| Crystal | Space group | System | Method | Remark | Result |
|---|---|---|---|---|---|
| amorphous InGaZnO4 (cooled at 3 K/ps) | - | O atom (neighbours Zn at 1.95 Å (which has 4 O), Zn at 1.96 Å (4 O), In at 2.07 Å (4 O); 2.32 Å from the defect) at an O vacancy (charge +1; the missing O was bonded to 1 In, 1 Ga and 2 Zn; nearest metals Ga at 1.8 Å, Zn at 1.9 Å, In at 2.5 Å, Zn at 2.8 Å and Ga at 3.6 Å) | HSE06 on r2SCAN geometries | a learned potential made the glass; it may ionize in a larger cell; this form is never the stable one in HSE06 | net s spin on the atom (in its PAW sphere) 0.009 electrons; net p spin on the atom (in its PAW sphere) 0.062 electrons |
| BP (boron monophosphide) | F-43m | 30° Shockley partial dislocation, Burgers vector 1/6⟨112⟩, line along ⟨110⟩, glide plane (111), core structure: glide set, with its core atoms paired along the line, dipole array with cores 15 Å apart | HSE06 on r2SCAN geometries | not checked against measurements | line energy (core, elastic and stacking fault parts, mean of the B and P cores) 0.802 eV/Å |
| Si | Fd-3m | interstitial B at the 90° Shockley partial, Burgers vector 1/6⟨112⟩, line along ⟨110⟩, glide plane (111), core structure: glide set, with the double-period reconstruction, one defect per 15.4 Å of line | r2SCAN | this method missed its lab check; the core shifts or is rebuilt, so it depends on the defects' spacing | binding energy to the dislocation (positive if they attract, Fermi level 0.07 eV above the valence band) 1.69 eV; binding energy to the dislocation (positive if they attract, Fermi level 0.59 eV above the valence band) 2.28 eV |
| N_O defect in a-Ga-Zn-O (Ga/Zn = 2/1) | - | 3-fold O site, pre-defect distances 1.84/1.88 Å to Ga and 1.96 Å to Zn | r2SCAN | a learned potential made the glass; not checked against measurements, and a related check on crystals missed; one site in one model | transition level above valence band (+1/-1) 0.25 eV |
| gaseous MnCl(CO)5⁻ | - | anion of: pentacarbonylchloromanganese | ωB97M-V//ωB97X-D3(BJ) | - | ground-state spin multiplicity 2 |
| vacuum-separated HfO2 (001) slab containing 6 cation planes and constructed from the tetragonal structure (space group P42/nmc) | - | hkl in the 3.6 × 3.6 × 5.2 Å cell setting, O → 2 Cl substitution at a coverage of 1 per 25 Å² on each surface | r2SCAN on r2SCAN+rVV10 geometries | not checked against measurements | energy of the crystal that it was cut from relative to the bulk monoclinic (P21/c) phase 147.5 meV per cation |
| amorphous In-Ga-Zn-O (In:Ga:Zn = 3:1:1) | - | Ga atom (neighbours O at 1.86, 1.87, 1.93, 1.98 and 2.05 Å; nearest metal In at 3.00 Å), quenched sample no. 2, free of defects | r2SCAN ΔSCF | not checked against measurements; a learned potential made the glass | core-level Ga 2p binding-energy shift (relative to its element's mean in the defect-free film) -0.25 eV |
| amorphous Si3N4, surface groups: 4.3 NH2/nm² + 4.3 NH/nm² | - | reaction N-H* + HfCl4 → N-HfCl3* + HCl at a full inhibitor layer of hexafluoroacetylacetone (enol) (bound by Hhfac + NH2* → C5HO2F6* + NH3; 1.7 per nm²), 10 Pa gas pressure, 1.16 nm² cell | transition-state theory on r2SCAN+rVV10 | not checked against measurements; its edge-sharing tetrahedra may be unusually reactive; one patch of a glass that a learned potential made; the slab has a lower form; with estimated vibrations | Arrhenius activation energy of the reaction from the adsorbed state (250 °C) 1.72 eV; log10 of the prefactor of the reaction from the adsorbed state in s⁻¹ (250 °C) 13.1; log10 of the rate constant of the reaction from the adsorbed state in s⁻¹ (250 °C) -3.4; log10 of the reverse rate constant in s⁻¹ (250 °C) 9.6; log10 of the reaction probability per collision (250 °C) -13.5 |
| 3C-SiC | F-43m | Ga on C's site | r2SCAN with HSE06 band edges | such peaks were too low in GaN; this method missed its lab check on levels | emission peak if radiative (hole capture at charge -1) 1.47 eV |
| amorphous In-Ga-Zn-O (In:Ga:Zn = 5:1:3) | - | Zn atom (bonded to 4 O at 1.90 to 2.01 Å), quenched sample no. 2, free of defects | LAK on r2SCAN geometries | such values missed their lab check; a learned potential made the glass | quadrupole coupling C_Q of ⁶⁷Zn 17.1 MHz |
| isolated In atom on a suspended pristine 1H-MoSe2 monolayer | - | - | r2SCAN+rVV10 | this method missed its lab check | binding energy (at its deepest site, against the free atom, positive if bound) 1.21 eV; energy relative to the free atom (at the transition state for passing through) 3.64 eV; energy relative to bulk In (at its deepest site) 1.44 eV; energy relative to bulk In (at the transition state for passing through) 6.28 eV |
| CH_ads → C_ads + H_ads on Mo(110) (O precoverage = 10.7 nm⁻²) | - | surface cell area 1.12 nm² | harmonic transition-state theory on r2SCAN+rVV10//rev-vdW-DF2 | the same calculation in rev-vdW-DF2 missed its lab check on clean surfaces' barriers; the layer rearranges into a lower form than its reference; the layer has a lower arrangement that the search missed; the layer rearranges into a higher form than its reference, and a lower one may exist | log10 of the backward rate constant in s⁻¹ (300 °C, per site at unit coverages) 3.2 |
| LiZrSe2 | P-3m1 | r2SCAN structure | HSE06 + Boltzmann transport with a constant mean free path | the same calculation in r2SCAN missed its lab check; the lattice has imaginary phonons at 295 K in one or more functionals; so anisotropic that a polycrystal's value can lie far from the mean | ordinary weak-field Hall coefficient at 295 K (negative if electron-like) (field along a) -2.09 ×10⁻¹⁰ m³/C; ordinary weak-field Hall coefficient at 295 K (negative if electron-like) (field along c) -4.02 ×10⁻¹⁰ m³/C; ordinary weak-field Hall coefficient at 295 K (negative if electron-like) (averaged over directions) -2.74 ×10⁻¹⁰ m³/C |
| monoclinic Hf0.5Zr0.5O2, space group P21/c, doped with gadolinium (6.25% of cation sites) and containing 1.56% compensating oxygen vacancies | - | in-plane lattice fixed to the polar phase's (001) plane at +3% biaxial strain, most stable orientation of this phase, one Hf15Zr15Gd2O63 special quasirandom structure | HSE06 on r2SCAN+rVV10 geometries | not checked against measurements; 4f levels left out | computed band gap (counting any defect levels) 5.32 eV |
| C2H2(ads) on Ru(0001) | - | - | optB88-vdW//rev-vdW-DF2 | the same calculation in rev-vdW-DF2 missed its lab check | adsorption energy (negative if bound) -3.00 eV; formation energy (against CH4(g) and H2(g)) 1.43 eV |
| the aqueous equilibrium [Ru(H2O)6]³⁺ + C5H8NO2⁻ ⇌ [Ru(C5H8NO2)(H2O)4]²⁺ + 2 H2O | - | ligand, in any protonation state: L-prolinate | ωB97M-V/SMD//B3LYP-D4 with 12 explicit outer waters | this method missed its lab check; the method's mean absolute error on like measurements is 1.8 log units | log10 of the binding constant at 25 °C 15.7; standard Gibbs energy of reaction at 25 °C -89.4 kJ/mol |
| pristine (100) surface of TiN | - | WF6 adsorbed on a full inhibitor layer of butanethiol (bound by BuSH → C4H9S* + ½ H2; 5.6 per nm²), less one molecule per cell,, 10 Pa gas pressure, 1.78 nm² cell | transition-state theory on optB88-vdW//r2SCAN+rVV10 | not checked against measurements; it binds more strongly between the inhibitors; the reference layer relaxed to a lower form; with estimated vibrations | log10 of the equilibrium fractional coverage by the intact molecule, ignoring reactions (400 °C) -7.4 |
| a-SiOCN (11 at.% H, Si40O40N18C10H14 supercell) | - | one Cl2 molecule | transition-state theory on r2SCAN+rVV10 | not checked against measurements; the glass is a bond-switching model; may hold only below about 10^4 Pa; for the intact gas, which may also react with the glass; may be too low, as a cell with no path isn't counted; uncertain by an order of magnitude or more; a real film may be far more permeable | log10 of the permeability in mol/(m s Pa) (dilute gas, 25 °C, median over 2 cells) -23.9 |
| Rh (metallic rhodium) | Fm-3m | atomic O_ads on the (111) face, surface: unreconstructed (557), step type: A, terrace width: 13.1 Å, step length per O: 8.0 Å, site: hcp hollow at step, coordination: 2 Rh (terrace) + 1 Rh (step foot) | PBEsol | - | height above the unrelaxed step edge -0.93 Å; offset from the unrelaxed step edge towards the lower terrace 3.18 Å; shortest O-Rh distance 1.97 Å |
| Al2O3(0001) (α phase, clean surface) | - | ordered monolayer of the thiol C10H5F17S (R-SH → RS* + H*, R = 1H,1H,2H,2H-perfluorodecyl, H* on a surface anion), molecules packed at 2.56 per nm², 1 to a cell | optB88-vdW on rev-vdW-DF2 geometries | not checked against measurements | reaction energy per molecule (from the uncoated surface and the gas, negative if favourable) -2.98 eV |
| NH3-facilitated reaction of water with Si(SiH3)2(OH)-SiH3 (a silicon cluster model) that breaks the Si–Si bond in aqueous solution | - | associative pathway, 3 additional explicit waters, etchant concentration 1 mol/L | r2SCAN-D4/SMD//B3LYP-D4 | this method missed its lab check; the change with temperature is unreliable; rough, as its top isn't a saddle | log10 of the Eyring rate per bond in s⁻¹ (80 °C, 1 mol/L of etchant) -0.6 |
| gaseous InFCl⁻ | - | singlet, anion of: chlorofluoroindium | ωB97X-D3(BJ) | - | harmonic wavenumber (mode 1 of 3 in ascending order) 122 cm-1; harmonic wavenumber (mode 2 of 3 in ascending order) 230 cm-1; harmonic wavenumber (mode 3 of 3 in ascending order) 434 cm-1 |
| one Cr atom on a free-standing 1H-WS2 sheet with a WS3 vacancy complex cut from the top side, three S neighbours of the missing W being absent | - | - | RPBE on r2SCAN+rVV10 geometries | not checked against measurements; leaving the opening costs more | barrier to pass through the sheet from where it lands (from above) 0.23 eV; barrier to pass through the sheet from where it lands (from below) 0.04 eV |
| gas-phase dissociative ionization e⁻ + ZnMe(Me-amd) → ZnMe⁺ + Me-amd + 2 e⁻ | - | Me-amd: N,N'-dimethylacetamidinato | ωB97M-V//ωB97X-D3(BJ) | not checked against measurements | thermochemical threshold energy at 0 K 10.91 eV |